Simulation summary

Ti5PtZn2 (C2/m) was studied in r²SCAN, where its density of states within about 0.4 eV of the Fermi energy equals 1.093 states/eV per atom.